First-principles data

compound & case & method & remark & C_Q(¹⁷O) [MHz] & quadrupolar asymmetry \\
\hline
amorphous In-Ga-Zn oxide (In:Ga:Zn = 2:2:1) & O atom (bonded to 1 In, 2 Ga and 1 Zn; to 2 In and 2 Ga without the defect; 3.26 Å from the defect) at interstitial H (charge -1; as a hydroxyl; nearest metals Zn at 2.5 Å, In at 2.6 Å, In at 2.6 Å, Zn at 2.9 Å and Ga at 3.0 Å) & r²SCAN & such values missed their lab check; a learned potential made the glass; metals trap two of the electrons, and in HSE06 such forms are almost never as stable as charge +1; includes a lasting rearrangement of the glass & -2.99 & 0.75 \\